According to HSE06 on r2SCAN+rVV10 geometries, polar orthorhombic (Pca21) HfO2 with La on 6.25% of the cation sites and Ta on 6.25% of the cation sites ((001) epitaxial film, biaxial strain of 0%, alloy modelled by one Hf28La2Ta2O64 SQS, spatially uniform switching where the spacer layers turn polar and the polar layers turn into spacers) has a computed band-gap energy (at the transition state) of 5.5 eV.
At the r2SCAN molecular dynamics level, the recoil ejection of Cl from the surface of clean Cu(111) surface after addition of 9.1 Cl/nm² (outward normal impulse on an outermost chlorine atom bound to the surface via 3 copper neighbors, recoil energy 3.021 eV, one trajectory in a 0.66 nm² simulation cell at 0 K) shows a site-projected magnetic moment of the Cl (atomic spheres) at 14.62 fs of 0.00 μ_B, a site-projected magnetic moment of the Cl (atomic spheres) at 28.21 fs of 0.00 μ_B, a site-projected magnetic moment of the Cl (atomic spheres) at 48.31 fs of 0.00 μ_B, a site-projected magnetic moment of the Cl (atomic spheres) at 73.52 fs of 0.36 μ_B and a site-projected magnetic moment of the Cl (atomic spheres) at 100.31 fs of 0.45 μ_B.
At the DD-PBE0 on HSE06 geometries level, a silicon substitutional on aluminum complexed with a zirconium substitutional on aluminum (SiAl–ZrAl) in α-alumina (charge -1, spin 1/2, about C1 symmetry, nucleus: Al with 6 O at 1.71 to 2.15 Å, 3.38 Å from the atom with the most spin) (remark: this charge is never the stable one) shows a ²⁷Al quadrupolar coupling constant of -12.3 MHz and a spin density integrated over the atom's Voronoi cell of 0.004 electrons.
At the B2GP-PLYP-D3(BJ)//ωB97X-D3(BJ) level, the gas-phase dissociation SeCl(NEt2) → SeCl + NEt2 (remark: not checked against measurements) shows a dissociation energy at 0 K of 2.35 eV.
According to GGA-PBEsol, O diffusion along the Σ13 (510)[001] symmetric tilt grain boundary in bcc Mo (remark: the same calculation in r2SCAN missed its lab check; the path in the bulk is nearly flat, and its top is unsure) has an activation energy in the easiest direction minus the bulk value of 0.53 eV.
At the HSE06-D3(BJ)//r2SCAN+rVV10 with a ωB97M-V cluster correction level, the etch step (*Ge)2(*GeH)Si(OH) + HF(g) + HF(g) → (*Ge)2(*GeH)SiF + HF(g) + H2O(g) (HF replacing OH, with a second HF as the proton's relay) on dimerized Si0.5Ge0.5(100) with OH at the Si end and H at the Ge end of each dimer, on alternating sides of the row (cleavage of the 1.66 Å bond of the Si initially coordinated by O at 1.66 Å and Ge at 2.39, 2.39 and 2.46 Å, cell area 1.22 nm²) (remark: r2SCAN+rVV10 missed its lab check on barriers; one random arrangement of the alloy) shows a barrier height ΔE‡ above the adsorbed pre-reaction complex of 1.09 eV and an overall barrier height (greatest energy of any state above any preceding one, desorption steps included) of 1.09 eV.
At the RPBE on rescaled r2SCAN geometries level, F at a vacancy trap on the Ta sublattice of TiTaN2 (space group I4_1/amd, no. 141) (F next to 6 N, 2 Ta and 1 Ti, with one Ti shifted from its own site onto an Ta site) (remark: not checked against measurements; the real crystal is probably full of vacancies, unlike this ideal one; the lone vacancy reconstructs, with one Ti atom moved from its own site to a site of Ta) shows a binding energy Eb between the vacancy and the F interstitial (zero-point vibrations omitted, positive if binding is favourable) of 1.50 eV and a zero-point-corrected vacancy binding energy E_bind of interstitial F (ZPE from r2SCAN, positive when binding is favorable) of 1.51 eV.
According to r2SCAN+rVV10, Mg/Mo co-doped rocksalt GaN with 25% Mg and 8.33% Mo on the cation sites (zero stress, one Ga32Mg12Mo4N48 special quasirandom structure (SQS)) (remark: not checked against measurements) has an a-axis lattice parameter of 4.264 Å.
According to HSE06 on r2SCAN geometries, an O atom (bonded to 2 Ga and 1 Zn; 2.87 Å from the defect) at interstitial H (charge +1; as a hydroxyl; nearest metals Ga at 2.3 Å, Zn at 2.6 Å, Zn at 2.6 Å, Ga at 3.1 Å and Zn at 3.1 Å) in amorphous Ga-Zn-O with Ga:Zn = 2:1 (remark: such values missed their lab check; a learned potential made the glass; the sign means little, as η is near 1) has a ¹⁷O QCC (C_Q) of 5.03 MHz.
At the TASK on r2SCAN geometries level, bulk ZnSe (F-43m) in which 1.56% of the zinc sites are occupied by indium (impurity density 3.4×10²⁰ cm⁻³) (periodically repeated neutral dopants, lattice constants fixed at the undoped r2SCAN values, no SOC) (remark: not checked against measurements; its carriers are neither clearly free nor bound; the conduction band edge is ill-defined) shows a doping-induced conduction band edge shift ΔEc for the lowest split level (majority spin) of -0.241 eV, a spectral weight of the lowest sublevel of the split conduction band edge (majority spin) of 62 %, an energy change from undoped to doped crystal for the second-lowest majority-spin sublevel of the conduction band minimum of 0.240 eV and a majority-spin weight of the second-lowest level split from the CBM of 37 %.
According to PBE0-D3(BJ)/SMD//B3LYP-D4, Mo-O bond breaking by OH⁻(aq) in MoO3 modeled as a MoO2(OH)-OMoO2OH cluster (no further explicit solvent waters, etchant at 1 M, hydrolysis pathway) (remark: this method missed its lab check; the change with temperature is unreliable; the metal has fewer neighbors than in many solids, so may react far more easily than its film; the metal may hold too few waters; with so few waters the barrier may be far off; ωB97M-V's barriers on metals are below measured ones; forms with a further bridge, which can be much lower, were left out) has a log10 of the Eyring rate constant per bond (s⁻¹) at 80 °C and 1 M etchant of 8.8.
At the harmonic transition-state theory on r2SCAN+rVV10//rev-vdW-DF2 level, adsorbed AlI3 → adsorbed AlI2 + adsorbed I on η2-CuAl(001) with Al/Cu termination, lattice axes labelled so that b < c < a (remark: the same calculation in rev-vdW-DF2 missed its lab check on barriers) shows a log10 of the forward rate constant in s⁻¹ at 200 °C of 9.0, a log10 of the forward rate constant in s⁻¹ at 300 °C of 9.7, a log10 of the forward rate constant in s⁻¹ at 400 °C of 10.2, a log₁₀(k_−1/s⁻¹), reverse step, per site with θ = 1 for each reacting adsorbate, T = 300 °C of 9.3 and a log10 of the reaction probability per gas-surface collision at 300 °C of 0.0.
At the RPBE on r2SCAN geometries level, Zn on O's site in IrO2 (space group P42/mnm) (remark: not checked against measurements) shows an E_sol(Zn) vs. bulk Zn and O2 of 3.85 eV.
At the HSE06 on r2SCAN geometries level, Cr on Al's site at the threading screw (c-type) dislocation in AlN (space group P63mc) (Burgers vector [0001], line along [0001], lowest core structure found, one defect per 10.0 Å of line) (remark: the same calculation in r2SCAN missed its lab check in Si) shows a defect–dislocation interaction energy at EF = Eg/2 above the VBM, attraction counted as positive, charge -1 at the core and 0 in bulk of 2.08 eV, a binding energy to the dislocation in charge state +1 (positive = attractive) of 1.03 eV, a binding energy to the dislocation in charge state 0 (positive = attractive) of 2.00 eV, a binding energy to the dislocation in charge state -1 (positive = attractive) of 2.86 eV and a binding energy to the dislocation in charge state -2 (positive = attractive) of 4.14 eV.
According to detailed balance with unit sticking on r2SCAN+rVV10//rev-vdW-DF2, cyclo[CH(CH2CH3)CH2CH2CH2CH2] adsorbed on Al-terminated NiAl(100) (remark: the same calculation in rev-vdW-DF2 missed its lab check on binding energies) has a base-10 logarithm of the desorption rate constant in s⁻¹ at 200 °C of 11.1, a base-10 logarithm of the desorption rate constant in s⁻¹ at 300 °C of 12.0 and a base-10 logarithm of the desorption rate constant in s⁻¹ at 400 °C of 12.6.
According to HSE, Cl on O's site in amorphous InGaZnO4 of low density (5.24 g/cm³) (at an O site originally bonded to Ga at 1.82 Å, In at 2.15 Å, In at 2.19 Å) (remark: a learned potential made the glass; not checked against measurements; one site in one model) has a Fermi level, counted upwards from the conduction band minimum, at which the ion takes two electrons and parts into a neutral O vacancy and a distant ion (charge +1) of 0.31 eV.
At the r2SCAN+rVV10 level, an MFM capacitor at 0 V (ferroelectric: Pca21 Hf0.5Zr0.5O2 (111), both electrodes: Pt (111)) (6 cation planes thick, ordered alloy, fcc Pt strained to fit the film, abrupt single-domain model, polarization counted from cubic fluorite, with Al in place of all the outermost cations and 1/2 O removed for each outermost cation at its top interface, polarized toward the top interface) (remark: not checked against measurements; an electrode reconstructed; an electrode reconstructed in the reference capacitor) shows a top-interface CBO shift from the stoichiometric-interface value of 0.49 eV.
According to harmonic transition-state theory on r2SCAN+rVV10//rev-vdW-DF2, the reaction Al(Me-amd)Cl* → Al(Me-amd)* + Cl* on Al/Cu-terminated θ-CuAl2(101) (Me-amd: N,N'-dimethylacetamidinate) (remark: the same calculation in rev-vdW-DF2 missed its lab check on barriers) has a log10 of the forward rate constant in s⁻¹ at 200 °C of 9.6, a log10 of the forward rate constant in s⁻¹ at 300 °C of 10.4, a log10 of the forward rate constant in s⁻¹ at 400 °C of 10.9 and a log₁₀(k_−1/s⁻¹), reverse step, per site with θ = 1 for each reacting adsorbate, T = 300 °C of 11.0.
At the r2SCAN+rVV10 on r2SCAN geometries level, one impact of a neutral 25 eV Ar atom on bare Al(100) (incident along the normal, aimed at a point 0.1 Å from the highest Al atom, on a line that passes 0.10 Å from Al at the top and 1.90 Å from Al 2.1 Å below the top, slab at 0 K, at the moment of the greatest force on the projectile) (remark: not checked against measurements; one trajectory, not a mean) shows a PE vs. resting slab + distant projectile of 10.87 eV.
According to r²SCAN, carbon in an interstitial position complexed with a vacancy on the titanium sublattice (C_i–V_Ti) in TiSi (titanium monosilicide) (space group Pnma, no. 62) (remark: not checked against measurements; only metastable, as the same atoms are lower as a pair) has an E_f − E_f,min for C sites, Ti-rich limit bounded by zero native defect formation energy of 5.38 eV, an E_f − E_f,min for C sites, Si-rich limit bounded by zero native defect formation energy of 0.27 eV and a formation energy above that of the most favorable C site, for chemical potentials at the middle of their allowed range of 1.89 eV.
At the HSE06 + one-dimensional multiphonon theory level, C on Si's site next to interstitial F in diamond cubic Si (space group Fd-3m) (net spin 1 μB at charge 0 and 0 μB at charge -1, in a metastable form at charge -1) (remark: one charge is never the lowest (negative U); one charge would lose its carrier to a band; such values missed their lab check badly, and real capture can be far faster) shows a direct MPE electron capture cross section at 300 K (initial charge 0) of 2.2e-16 cm², a direct MPE electron capture cross section at 150 K (initial charge 0) of 9.7e-18 cm², a direct MPE electron capture cross section at 450 K (initial charge 0) of 5.7e-16 cm², a nonradiative electron capture coefficient at 300 K, direct multiphonon emission, for a center initially in charge state 0 of 4.5e-09 cm³/s and an apparent activation energy for thermally activated electron capture, from σn(T) near 300 K, capture at charge 0 of 0.08 eV.
At the r2SCAN with HSE06 band edges level, a rhenium substitutional on hafnium (ReHf) in hafnon (hafnium silicate) (at the chemical-potential limit giving the lowest formation energy, Δμ(Re) = 0 eV, Δμ(Hf) = -6.71 eV (elemental references)) (remark: not checked against measurements) shows a defect formation energy at the valence band maximum (q = -3) of 20.13 eV and a defect formation enthalpy with the Fermi energy at midgap of 2.95 eV.
At the r²SCAN level, interstitial Ir in a-SiCN:H with 21 at.% H (q = +1, mean over supercells) (remark: not checked against measurements; the glass is a bond-switching model; a saddle is unconfirmed; the guest binds to a flaw of the glass in some cells; a lower path may be missing) shows a barrier to diffuse 10 Å from its lowest-energy site of 5.93 eV.
According to DD-PBE0 on HSE06 geometries, a germanium substitutional on silicon complexed with a silicon antisite on the nitrogen site (GeSi–SiN) in β-silicon nitride (charge +2, spin 1/2, on the N site with 3 Si at a mean 1.74 Å, about Cs symmetry, nucleus: N with 3 Si at 1.72 to 1.74 Å, 3.99 Å from the atom with the most spin, mean of 2 alike) has an isotropic hyperfine parameter A_iso of ¹⁴N of 1.70 MHz, a ¹⁴N dipolar HFCC A_dip (A∥ = A_iso + 2A_dip) of 0.59 MHz, a quadrupolar coupling constant CQ for nitrogen-14 of -2.30 MHz and a spin density integrated over the atom's Voronoi cell of 0.009 electrons.